Simulation summary

monoclinic Co2PdPtNi5 [Cm] by DFT-r2SCAN => volume 11.7 Å³ per atom
tetragonal ordered BeSe0.5Te0.5 (1 1 0) [I-42d], t_film = 11.4 Å by PBEsol+D3 => ionization potential 5.59 eV
In3Al5N6P2 [P3m1], neutral In interstitial, 64-atom cell, from the pure elements by DFT-HSE06 (remark: doubtful: it includes the strain energy of another functional's geometry) => formation energy 4.93 eV
Ti2NbCo3 [Imma], (001) surface, 5.9 Å film by DFT-HSE06 (remark: doubtful: it includes the strain energy of another functional's geometry) => surface energy 2.70 J/m²
HfZrS2Te2, Bi substituting for Te (Bi_Te) (next to 2 Hf and 1 Zr) in a sheet, Bi doping level: 8.33% by DFT-PBEsol => work function 4.91 eV
orthorhombic MgZnSiO4 [Imma] by DFT-PBEsol => mean electron effective mass 0.34 electron masses
hexagonal ScAuGa [P-6m2], Cd substituting for Ga (Cd_Ga), on 1 of 12 sublattice sites by PET-OMAD-S (machine-learned potential) => substitution energy 1.14 eV
VW2Cr3 [P4/mmm] by DFT-r2SCAN => formation energy 0.10 eV per atom
tetragonal NbPd2Al3 (1 0 1) [P4/mmm], t_film = 8.5 Å by DFT-r2SCAN => surface energy 1.91 J/m²
cubic SnPtGe [F-43m] by PET-MAD-S 1.6 (machine-learned potential) => lowest optical phonon at the zone centre (negative if imaginary) 135.6 cm⁻¹
monoclinic PtSeO3 [P21/m] by rev-vdW-DF2 => bulk modulus 31 GPa
trigonal Mg4Rh2Ag3 [P-3m1], neutral Mg-on-Rh antisite defect (Mg_Rh), 36-atom simulation cell by DFT-PBEsol => density of states within about 0.4 eV of the Fermi level 0.337 states/eV per atom